compound & symmetry & system & functional & remark & density of states within about 0.2 eV of the Fermi level [states/eV per atom] \\
\hline
Pt4CaSrSb4 & P4mm, tetragonal & (001) biaxial strain, ε = +4.5% & PBEsol+SOC & doubtful & 0.509 \\